DFT results

compound & symmetry & case & functional & result \\
\hline
monoclinic ordered MgSiAs$_{1.5}$P$_{0.5}$ & No. 5 & gap: HSE06, wavelength: 589, thickness: 500 & r2SCAN with independent particles and HSE06's gap & variation of the optical absorption onset with polarisation 0.23 eV; linear absorption coefficient at a wavelength of 589 nm 0.01 per μm; theoretical maximum solar cell efficiency for a film 500 nm thick 6.8 %; electronic contribution to the relative permittivity at the independent-particle level 8.37 \\
hexagonal NdGa$_{3}$(0001) surface & No. 194 & - & r2SCAN & workfunction 3.61 eV \\
ZnTi3N2 & P63/mmc & (0001) surface & r2SCAN & surface energy per unit area 1.92 J/m2 \\
orthorhombic HfGeS$_{3}$ & No. 62 & $\mathrm{Ga_{Hf}}$ defect & r2SCAN+rVV10, against HSE06's band edges & deepest defect energy level (above the VBM or below the CBM, whichever is closer) 0.39 eV; E$_{A}$ − E$_{V}$ for Ga 0.39 eV \\